First-principles data

Compound  Symmetry  Functional  ρ [g/cm^3]  Formation energy with respect to competing phases [meV per atom]  Energy of cohesion [eV per atom]
AuIn3O6  P-1  r2SCAN  8.56  31  4.17